Simulation summary

An O atom (in C5MoO5; bonded to C; O-C 1.14 Å) of reacted Mo(CO)6 (split into C5MoO5 (on Si) and CO (on Si)) on bare Si(100) in the p(2×2) buckled-dimer reconstruction (coverage 0.85 per nm²) was studied in r2SCAN+rVV10 (remark: other products may be lower), where its height above the adsorbate-free surface's top heavy atom equals 3.6 Å. A C atom (in C5MoO5; bonded to O and Mo; C-O 1.14 Å, C-Mo 2.00 Å; one of 2 alike) of reacted Mo(CO)6 (split into C5MoO5 (on Ir and O) and CO (on Ir)) on Ir(111) with a quarter monolayer of O adsorbed at fcc hollows in a (2×2) pattern (coverage 0.98 per nm²) was studied in r2SCAN+rVV10 (remark: other products may be lower), where its height above the adsorbate-free surface's top heavy atom equals 1.8 Å. Within r2SCAN+rVV10, a Xe atom (no bond to the surface) of reacted XeF2 (split into Xe (with no bond to the surface), CH3F (with CH3 from the slab, with no bond to the surface) and F (on Si)) on a-SiO2 with CH3 bonded to surface Si at 4.1 groups/nm² (coverage 0.69 per nm²) (remark: one small patch, and a learned potential made the glass; other products may be lower) is found to have a height above the adsorbate-free surface's top heavy atom of -1.2 Å. A Cl atom (in Cl5Si2; bonded to Si; Cl-Si 2.12 Å; one of 3 alike) of reacted Si2Cl6 (split into Cl5Si2 (on Cu) and Cl (on Cu)) on Cu(111) (clean surface) (coverage 1.14 per nm²) was studied in r2SCAN+rVV10 (remark: other products may be lower), where its height above the adsorbate-free surface's top heavy atom equals 3.0 Å. Within r2SCAN+rVV10, a C atom (bonded to O and Co; C-O 1.14 Å, C-Co 1.75 Å) of intact adsorbed Co(CO)3(NO) on (111)-oriented CoSi2 with a bare surface ending in the atomic planes Si, Co, Si (coverage 0.91 per nm²) (remark: at best metastable, as a reacted form is lower) is found to have a height above the adsorbate-free surface's top heavy atom of 2.4 Å.